Crystal  Space group  System  Method  Result
YNbSi  P4/nmm, #129  compare: mixture  PBEsol against the same mixture  E(compound) − E(competing-phase mixture) in PBEsol -16 meV/atom
CaZn2As2  P-3m1, #164  -  r2SCAN+rVV10  formation energy from the elements -0.80 eV per atom